Simulation summary

We ran HSE on Al on Si's site next to interstitial H in α-quartz SiO2 (P3221) (charge -1, spin 1/2, about C1 symmetry, nucleus: O with 2 Si at 1.60 to 1.61 Å, 2.34 Å from the atom with the most spin) (remark: this charge is never the stable one) and found that its Np↑ − Np↓ in the atom's PAW sphere is 0.017 electrons.

When molybdenum at an interstitial site (Mo(i)) in monoclinic hafnium dioxide (charge -3, spin 1/2, about C1 symmetry, nucleus: O with 3 Hf at 2.05 to 2.10 Å, 2.97 Å from the atom with the most spin) is calculated with HSE (remark: this charge is never the stable one), the Np↑ − Np↓ in the atom's PAW sphere is 0.032 electrons.

We ran HSE on an oxygen–indium divacancy (V(O)–V(In)) in c-indium sesquioxide (charge 0, spin 1/2, on the In site with 6 O at a mean 2.19 Å, about C1 symmetry, nucleus: O with 3 In at 2.17 to 2.28 Å, with the most spin) (remark: this charge is never the stable one) and found that its Np↑ − Np↓ in the atom's PAW sphere is 0.719 electrons.

We ran HSE on a hydrogen–carbon defect pair (H(i)–C(Al)) in alpha-aluminium oxide (R-3c) (charge -1, spin 1/2, about C1 symmetry, nucleus: O with 1 C at 1.42 Å and 3 Al at 1.93 to 2.02 Å, 1.42 Å from the atom with the most spin) (remark: this charge is never the stable one) and found that its Np↑ − Np↓ in the atom's PAW sphere is 0.034 electrons.

We ran HSE on germanium at the nitrogen position (Ge(N)) in α-gallium(III) nitride (charge +1, spin 1, about C3v symmetry, nucleus: N with 4 Ga at 1.92 to 1.97 Å, 3.24 Å from the atom with the most spin, mean of 6 alike) and found that its Np↑ − Np↓ in the atom's PAW sphere is 0.058 electrons.

When Fe on Si's site in β-Si3N4 (P63/m) (charge +1, spin 5/2, about Cs symmetry, nucleus: N with 2 Si at 1.76 Å and 1 Fe at 2.00 Å, 2.0 Å from the atom with the most spin) is calculated with HSE (remark: a state with opposed spins is lower; not HSE06's ground state), the Np↑ − Np↓ in the atom's PAW sphere is 0.545 electrons.

We ran HSE on a vacancy–hafnium defect pair (V(Ga)–Hf(In)) in IGZO (P2/m) (Ga and Zn ordered in rows, charge -1, spin 1/2, on the In site with 6 O at a mean 2.19 Å, about C1 symmetry, nucleus: O with 2 Zn at 1.96 Å and 1 Ga at 2.17 Å, with the most spin) and found that its Np↑ − Np↓ in the atom's PAW sphere is 0.699 electrons.

We ran HSE on copper at the hafnium position (Cu(Hf)) in HZO (Pc) (polar orthorhombic phase, Hf and Zr in alternate (001) planes, charge +2, spin 3/2, about C1 symmetry, nucleus: O with 1 Hf at 2.04 Å, 1 Zr at 2.15 Å and 1 O at 2.31 Å, 2.88 Å from the atom with the most spin) (remark: a lower, rearranged state exists) and found that its Np↑ − Np↓ in the atom's PAW sphere is 0.589 electrons.